Simulation summary

Calculations on a Co atom (bonded to 7 C, and to Ga of the surface) of intact adsorbed CoCp(CO)2 on clean GaN(10-10) surface (coverage = 1.01/nm2) with r2SCAN ΔSCF on r2SCAN+rVV10 geometries (remark: its lab check passed, but had no case like this; its calibration, in a metal, may not carry over; less sure for a transition metal in a compound) yield a core-level Co 2p3/2 binding energy (from the vacuum level of the adsorbate-free surface, calibrated to one measured line) of 785.54 eV.

With r2SCAN+rVV10, we obtain for SnS<sub>2</sub> [P-3m1] (1T, tensile strain along [0001] with all other stresses allowed to relax) a volume change (at 10% tensile strain) of 9.3 %, a volume change (at 11.2% tensile strain) of 10.5 %, a volume change (at 12.5% tensile strain) of 11.8 %, a volume change (at 15% tensile strain) of 14.3 % and a volume change (at 17.5% tensile strain) of 16.8 %.

With DD-r2SCAN, we obtain for Ta on Ga's site in zinc-blende GaP [F-43m] (net spin 0 μB at charge +2 and 1 μB at charge +1) (remark: such values missed their lab check) an emission width at 0 K (electron capture at charge +2) of 0.15 eV and an emission width at 0 K (hole capture at charge +1) of 0.15 eV.

With HSE06 on r2SCAN geometries, we obtain for an extra Ti atom in amorphous AlN (charge 0, mean over cells' lowest sites) (remark: not checked against measurements; a learned potential made the glass) a solution energy (against a free Ti atom) of -3.47 eV.